{"compound": "VS₂ (vanadium sulfide)", "space_group": "P3, trigonal", "method": "r2SCAN+rVV10", "remark": "the magnetic order is undecided", "largest atomic moment [μB]": 0.90, "magnetisation [T]": 0.01, "size of the spin polarisation at Fermi level [%]": 35, "lead of parallel spins over the best other order [meV per magnetic atom]": -1}
{"compound": "Si₂C₃H₆", "space_group": "R3̄c, rhombohedral", "method": "r²SCAN", "net magnetic moment [μB per atom]": 0.00}